{"formula": "Ag2Ga2SeS3", "sg": "#5", "case": "vanadium-on-Ga substitution", "xc": "the study of a defect (r²SCAN, against HSE06's band edges)", "mid-gap defect formation energy in the most favourable chemical-potential limit [eV]": 0.63, "E_form (lowest-energy defect site, midgap EF, growth conditions favouring the defect) [eV]": 0.63}
{"formula": "Ca6Si2O", "sg": "#14", "case": "F interstitial defect (F_{i})", "xc": "the study of a defect (r²SCAN, against HSE06's band edges)", "mid-gap defect formation energy in the most favourable chemical-potential limit [eV]": 0.03, "midgap interstitial formation energy E_form relative to the elemental phase [eV]": -6.34}